DFT results

Calculations on the reaction O-H* + MoO2Br2 → O-MoO2Br* + HBr on amorphous Al₂O₃ with 7.2 OH/nm² (in-plane cell area 1.11 nm²) with r2SCAN+rVV10 (remark: this method missed its lab check on barriers; one patch of a glass that a learned potential made; other bonds change too; the slab has a lower form) yield a transition-state energy (relative to the separated reactants) of -1.02 eV.